crystal & symmetry & functional & remark & result \\
\hline
CuScGeTe$_{3}$ & Cmcm, No. 63 & r2SCAN+rVV10 & - & electrons per atom (filled shells, Ge 4p) 2.1; electrons per atom (filled shells, Te 5s) 1.8; band centre from the Fermi level (filled shells, Te 5s) -11.48 eV; electrons per atom (filled shells, Te 5p) 4.5; band centre from the Fermi level (filled shells, Te 5p) -3.01 eV \\
intermetallic Ir$_{2}$FeGa & Fm$\bar{3}$m, No. 225 & r2SCAN & - & mean Bader charge (Ir) -0.85 e; mean Bader charge (Fe) 0.88 e; mean Bader charge (Ga) 0.82 e \\
intermetallic Ca$_{2}$NiRhGa & Imm2, No. 44 & r2SCAN & - & plasma frequency 4.65 eV; rms Fermi velocity 5.77 ×10⁵ m/s; resistivity times mean free path 13.9 ×10⁻¹⁶ Ω m²; lowest plasma frequency 3.60 eV; highest plasma frequency 5.90 eV; resistivity times mean free path along best axis 9.39 ×10⁻¹⁶ Ω m² \\
GdBiO$_{2}$Br$_{2}$ & P4mm, No. 99 & r2SCAN+rVV10 & - & electron mass (in the ab plane) 0.26 m_e; electron mass (along c) 0.44 m_e \\
Fe2IrB & Cmcm & r2SCAN & - & sizes of spin moments (with spin-orbit coupling, Fe) 2.63 μB; sizes of spin moments (with spin-orbit coupling, Ir) 0.43 μB; sizes of spin moments (with spin-orbit coupling, B) 0.15 μB; net spin moment (with spin-orbit coupling) 5.58 μB per formula unit \\
intermetallic Pd$_{2}$PtSn & P4/mmm, No. 123 & r2SCAN & - & absorption of a small sphere in water (400 to 700 nm) 12 μm²/μm³; absorption of a small sphere in water (700 to 1350 nm) 2.2 μm²/μm³ \\
sodium cerium protactinium selenide (Na$_{4}$Ce$_{3}$PaSe$_{8}$) & R$\bar{3}$m, No. 166 & r2SCAN+rVV10 & - & states at Fermi level with spin-orbit coupling 0.61 per eV per atom \\
α-uranyl dihydroxide & - & r2SCAN+rVV10 & - & elastic constant (C11) 162 GPa; elastic constant (C12) 7.9 GPa; elastic constant (C13) 67.3 GPa; elastic constant (C22) 139 GPa; elastic constant (C23) 22.8 GPa; elastic constant (C33) 105 GPa \\
Fe2RhCu & I4/mmm & r2SCAN & - & energy of formation -0.04 eV/atom \\
CdUO4 & Cmmm & r2SCAN & - & mean Bader basin volume (Cd) 14.2 Å³; mean Bader basin volume (U) 14.8 Å³; mean Bader basin volume (O) 14.1 Å³ \\
francium lithium hafnium telluride (Fr$_{2}$Li$_{2}$HfTe$_{4}$) & C222, No. 21 & r2SCAN+rVV10 shifted to the HSE06 gap & - & calculated onset above band gap 0.55 eV; onset of direct absorption at 10 per μm 3.27 eV; direct absorption at 589 nm 0.00 per μm; efficiency of an ideal solar cell 0.5 μm thick by direct absorption 4.3 % \\
Pt5SnP & P4/mmm & r2SCAN & metallic, and in good metals electrons carry most of the heat & electronic thermal conductivity by Wiedemann Franz at 300 K (PBEsol + spin-orbit coupling) 19 W/(m K); bulk over shear modulus 5.31; longitudinal sound speed 4.05 km/s; transverse sound speed 1.57 km/s; mean sound speed 1.78 km/s; Debye temperature 211 K; minimum lattice thermal conductivity 0.63 W/(m K) \\